- an SnS-type monolayer of SnSe, at -2% strain along the armchair axis with the other axis held, in a form with no polar shift, on the polar form's lattice: r2SCAN+rVV10 (remark: not checked against measurements) energy relative to the polar form 41.61 meV per 4-atom cell
- 2D SnS (monolayer, SnS prototype), biaxial strain ε = +1%, zero polar displacement, lattice fixed to that of the polar phase: PBEsol (remark: not checked against measurements) energy relative to the polar form 7.25 meV per 4-atom cell
- an SnS-type monolayer of GeS, at +2% biaxial strain, in a form with the cell's two metals shifted opposite ways, on the polar form's lattice: LDA (remark: not checked against measurements) energy relative to the polar form 107.26 meV per 4-atom cell
- monolayer GeSe (SnS type), at -2% biaxial strain, in a form with the polar displacement turned along the zigzag axis, on the polar form's lattice: PBEsol (remark: not checked against measurements) energy relative to the polar form 10.68 meV per 4-atom cell